DFT results

compound, symmetry, method, remark, ΔEf [eV atom⁻¹]
Cu₅P₂, Ibam, DFT-HSE06, doubtful: it includes the strain energy of another functional's geometry, -0.08
InTeS, Cmcm, mBEEF, doubtful: it includes the strain energy of another functional's geometry, -0.36
Zn3Cd3B2P2O14, P1, SevenNet-l3i5 (machine-learned potential), -, -1.85
Y₂PtTe, R3m, DFT-PBEsol, -, -1.26
Na₄H₈InBO₈Cl₂, P4̄m2, DFT-r2SCAN, -, -1.59
Sc₆Ru₅Sn, Immm, DFT-HSE06, doubtful: it includes the strain energy of another functional's geometry, -0.77
Ta₄Nb₄Pb, Imm2, SevenNet-0 (machine-learned potential), -, 0.08
Pb₂SnTeSe₂, Cm, OFR2, doubtful: it includes the strain energy of another functional's geometry, -0.49
Sn3AsTe2, I4/mmm, DFT-PBEsol, -, -0.18
Cs4SrCaMg2Bi4, I-42m, DFT-PBEsol, -, -0.63
lithium tellurate (Li₂TeO₄), P4₁22, MACE-MPA-0+D3(BJ) (machine-learned potential), -, -1.79
ZrMoO4, I41/amd, DFT-PBEsol, -, -2.57